Compound; Symmetry; Case; Theory; Remark; Result
TaPt2S2Se4; Cm, #8; 2D sheet, 1 monolayer; HISS; doubtful; density of states within about 0.2 eV of the Fermi level 0.294 states/eV per atom
manganese ditelluride; P-3m1, #164; 2D sheet, thickness of 2 layers; rVV10+SOC; -; "density of states within about 0.2 eV of the Fermi level 0.674 states/eV per atom; largest spin moment on one atom 3.041 μB; largest orbital moment on one atom, in size 0.072 μB"